First-principles data

r²SCAN + transition-state theory with r²SCAN vibrations gives TiSi₂ [Fddd] (stoichiometric composition, axes labelled so that a < b < c) (remark: this method missed its lab check on diffusion in compounds; leaves out a mechanism that could be faster; a lower path may exist) a -d ln D/d(1/k_BT) at 300 °C, D being the net-transport (not tracer) diffusivity of Ti along a of 4.84 eV, a log10 of the mass-transport (non-tracer) diffusion coefficient of Ti along the a axis in cm²/s at 100 °C of -64.8, a log10 of the mass-transport (non-tracer) diffusion coefficient of Ti along the a axis in cm²/s at 300 °C of -42.1, a log10 of the mass-transport (non-tracer) diffusion coefficient of Ti along the a axis in cm²/s at 400 °C of -35.8, a pre-exponential factor of the net-transport (not tracer) diffusion coefficient of Ti along a of 3 cm²/s and an activation volume of the non-tracer, net-transport diffusivity of Ti in the [100] direction of 0.72 atomic volumes.
HSE06 on r²SCAN+rVV10 geometries predicts that a freestanding Hf₀.₅Zr₀.₅O₂ membrane with (-101) faces and 8 cation layers, derived from the monoclinic P21/c polymorph (Hf and Zr on alternate atomic planes, top and bottom surfaces each with 3 O exchanged for 3 NH per 35 Å² cell) (remark: this method missed its lab check; sensitive to the arrangement of H; the k-mesh can miss a band edge) has a bulk-referenced ionization potential (average of the two surfaces) of 6.10 eV.
r2SCAN gives a Zn atom (bonded to 5 O at 1.98 to 2.30 Å) in amorphous InZnO_x (In/Zn = 1/1) (quenched structure 2, no defects) (remark: such values missed their lab check; a learned potential made the glass; the sign means little, as η is near 1) a C_Q (e²qQ/h) of ⁶⁷Zn of -14.7 MHz and an asymmetry η_Q of the quadrupole coupling tensor of 0.93.
ωB97M-V without VV10//ωB97X-D3(BJ) predicts that gaseous TiCl3(OSiH3) (name: trichloro(siloxo)titanium) (remark: not checked against measurements) has an isotropic static electronic polarizability of 16.4 Å^3.
r²SCAN+rVV10 on rescaled rev-vdW-DF2 geometries predicts that the Si-terminated CoSi₂(111) surface with one Si atom at 1.5 Å depth replaced by O (remark: the same calculation in rev-vdW-DF2 missed its lab check on pure metals; the thin clean slab is slightly more stable with its upper planes slid; metastable, as the impurity lies over 1 eV lower away from the site; reference state: in this small cell a structure with slid planes lies lower) has an impurity segregation energy, E(this site) − E(same site type 6.1 Å deep) of 0.87 eV.
scalar-relativistic r²SCAN gives an isolated pair of neutral P and Hg atoms (lowest electronic state found, the interaction energy over the bare nuclei's repulsion) (remark: not checked against measurements) a screening function φ(1.2 Å) of 0.00391, a screening function φ(1.3 Å) of 0.00275, a screening function φ(1.4 Å) of 0.00193, a screening function φ(1.5 Å) of 0.00133, a screening function φ(1.6 Å) of 0.000906 and a screening function φ(1.8 Å) of 0.000388.
HSE06 gives substitutional O on the Se site in a freestanding pentagonal PdSe₂ monolayer (remark: such sites, shapes and spins missed their lab check) a M_tot (spin only, q = 0) of 0.0 μB, a shortest O–Se bond length, charge state 0 of 1.82 Å, an atomic charge of O by Bader partitioning, total charge 0 of -1.01 e, a M_tot (spin only, q = -1) of 1 μB, a shortest O–Se bond length, charge state -1 of 1.80 Å and an atomic charge of O by Bader partitioning, total charge -1 of -1.01 e.
transition-state theory on optB88-vdW//r²SCAN+rVV10 gives the reaction Ti(NMe2)4 → C8H23N4Ti* + H* (by C-H scission; Ti(NMe2)4 = tetrakis(dimethylamido)titanium) at a full inhibitor layer of bis(dimethylamino)dimethylsilane (bound by SiMe2(NMe2)2 → SiC6H17N2* + ½ H2; 1.9 per nm²), less one molecule per cell, on bare ruthenium(0001) (cell footprint 1.57 nm², gas pressure set to 10 Pa) (remark: not checked against measurements; with estimated vibrations) an Arrhenius activation energy at 250 °C, relative to the adsorbed state of 0.50 eV, a log10 of the forward rate constant from the adsorbed state (s⁻¹) at 250 °C of 3.3, a log10 of the reverse rate constant in s⁻¹ at 250 °C of 5.6 and a decadic logarithm of the reaction probability per incident molecule at 250 °C of -3.8.
PBEsol (partly with r²SCAN force constants) + T-matrix and Boltzmann transport gives silicon on the tin site in rutile SnO₂ (neutral defects, 1 × 10²⁰ cm⁻³, directionally averaged) (remark: the same calculation in r2SCAN missed its lab check) a lattice contribution to the thermal conductivity at 200 K of 47.9 W/(m·K), a lattice contribution to the thermal conductivity at 400 K of 23.3 W/(m·K) and a lattice contribution to the thermal conductivity at 600 K of 15.3 W/(m·K).
RPBE//rev-vdW-DF2 gives the reaction MoCp(CO)2(NO)* → MoCp(CO)(NO)* + CO* on Mo(110) precovered with 11.4 O per nm² (supercell area of 1.75 nm²) (remark: the layer has a lower arrangement that the search missed; the barrier may be too high, as the path starts above the reactants' lowest state; the layer rearranges into a higher form than its reference, and a lower one may exist) a saddle-point energy with respect to the gaseous reactant of 1.19 eV.
r2SCAN gives a complex of boron on the silicon site and an oxygen vacancy in sinoite (Si₂N₂O) (charge -1, atom: B with 3 N at 1.49 to 1.50 Å, part of the defect) (remark: the vacancy's electrons may be shared out unevenly) a net Bader charge on B in the ground state of 2.21 e.
r²SCAN+rVV10 gives a substrate-free HfO₂ film with a thickness of 8 cation layers, cut parallel to the (101) plane of the polar Pca21 crystal (spontaneous polarization along c, positive termination takes up 2 OH⁻ and negative termination 2 H⁺, both per 36 Å²) (remark: the same calculation in HSE06 missed its lab check; sensitive to the arrangement of H; the k-mesh can miss a band edge) an IP (bulk VBM, P⁺ surface) of 5.39 eV and an E_vac − E_VBM(bulk) at the negative polar surface of 5.39 eV.